| Crystal | Space group | System | Functional | Remark | Substitution energy [eV] |
|---|---|---|---|---|---|
| rhombohedral TiW6 | R-3m | hafnium substituting for titanium (HfTi), 1-in-4 replacement | optB88-vdW | doubtful: it includes the strain energy of another functional's geometry | 0.54 |